Calculated properties

PET-OMat-S (machine-learned potential) gives Fe3Ga2 in R-3m a G_Hill of 44.19 GPa, a modulus of elasticity (Hill average) of 117.6 GPa, a second-order elastic constant C11 of 225.9 GPa, a second-order elastic constant C12 of 80.54 GPa, a second-order elastic constant C13 of 55.07 GPa and a second-order elastic constant C33 of 212.4 GPa.
r²SCAN+rVV10 gives the point defect V_Ni (q = 0) (next to 3 Sc and 6 Sn) in ScNiSn in P6̄2m (supercell of 27 atoms) a DOS within ~0.4 eV of E_F of 0.425 states/eV per atom.
LAK gives the point defect Se_S (q = 0) in Y₄N₂S₂Se in C2/m (27-site supercell, all Δμ = 0 relative to the elemental phases) (remark: doubtful: it includes the strain energy of another functional's geometry) a defect formation energy of 0.64 eV.
PBEsol predicts that a (110) slab of RhPtNi₂ in P4mm (7.5 Å thick film) has a DOS within ~0.2 eV of E_F of 1.808 states/eV per atom, a spin polarization near the Fermi level of -30.21 % and a highest spin moment of any atom of 0.754 Bohr magnetons.
HISS gives a (010) slab of W₃Mo₂Ni in Amm2 (9.7 Å thick film) a DOS within ~0.2 eV of E_F of 0.534 states/eV per atom.
HSE06 predicts that ordered GaSb₀.₈₇₅P₀.₁₂₅ in P3m1 has a mass per unit volume of 5.405 g/cm^3, a ⟨d_NN⟩ of 2.563 Å, an a-axis length of 8.532 Å, a c-axis lattice parameter of 7.022 Å, a mean nearest-neighbour (NN) distance of phosphorus for a coordination number of 4 of 2.434 Å and a mean nearest-neighbour (NN) distance of antimony for a coordination number of 4 of 2.649 Å.
LDA predicts that a neutral Ni-on-Al antisite (4-fold site) in NiZn2Al6 in P31m (27-atom cell) has a DOS within ~0.4 eV of E_F of 0.376 states/eV per atom.
HSE06 gives the (100) surface of ScPd4Au3 in I4/mmm (4.1 Å film) (remark: doubtful) a DOS within ~0.2 eV of E_F of 0.206 states/eV per atom.